Computed values

| Crystal | System | Theory | Remark | Result |
|---|---|---|---|---|
| (101) surface of α-cristobalite SiO₂ with a single-silanol density of 4.9 nm⁻² | surface O atom (bonded to H and Si, and to Mg of the adsorbate; 0.5 Å below the adsorbate-free surface's top heavy atom) beside the adsorbed product of the step O-Mg(EtCp)* + O3 → O-Mg(EtCpO3)* (earlier: Mg(EtCp)2 binds at O-H and loses EtCp as EtCpH), coverage 0.61 per nm² | PBEsol ΔSCF on r²SCAN+rVV10 geometries | its lab check passed, but had no case like this; the product may have lower forms | O 1s binding energy (referenced to the vacuum level of the adsorbate-free surface, calibrated to one measured line) 538.16 eV; O 1s binding energy shift relative to the substrate peak 0.22 eV |
| (0001)-oriented β-Si₃N₄ with 6.0 NH₂ and 6.0 NH surface species per nm² | band of the Si-N stretch of NH bonded to Hf and Si (one mode per cell) at the reacting site after the step N-Hf(NH2)(NMe2)2* + NH3 → N-Hf(NH2)2(NMe2)* + HNMe2 (earlier: Hf(NMe2)4 binds at N-H and loses NMe2 as HNMe2, then NH3 replaces the grafted group's NMe2 with NH2, releasing HNMe2), 1.5 nm² cell | r²SCAN+rVV10 | not checked against measurements; the product may have lower forms | per-cell infrared absorption intensity for light polarized normal to the surface 25 km/mol |